Calculated properties

1. Si [Fd-3m], ordered alloy with N on 1 of 16 Si sites, neutral Si15N cell of symmetry R3m, in tension along [111], other stresses relaxed: r²SCAN (remark: run without spin, though a magnetic state lies lower at the highest stress; the cell distorts with no load, and only one orientation of that was followed) distance between the Si-Si neighbours that the load stretches most (at 0% tensile strain) 2.342 Å, distance between the Si-Si neighbours that the load stretches most (at 1% tensile strain) 2.357 Å, distance between the Si-Si neighbours that the load stretches most (at 2.5% tensile strain) 2.381 Å, distance between the Si-Si neighbours that the load stretches most (at 5% tensile strain) 2.425 Å, distance between the Si-Si neighbours that the load stretches most (at 7.5% tensile strain) 2.474 Å, distance between the Si-Si neighbours that the load stretches most (at 10% tensile strain) 2.531 Å
2. zirconium disilicide [No. 63], C49 phase (c < a < b setting), uniaxial tension along [001], lateral stresses relaxed: r²SCAN distance between the Si-Si neighbours that the load stretches most (at 0% tensile strain) 2.390 Å, distance between the Si-Si neighbours that the load stretches most (at 1% tensile strain) 2.400 Å, distance between the Si-Si neighbours that the load stretches most (at 2.5% tensile strain) 2.415 Å, distance between the Si-Si neighbours that the load stretches most (at 5% tensile strain) 2.442 Å, distance between the Si-Si neighbours that the load stretches most (at 7.5% tensile strain) 2.466 Å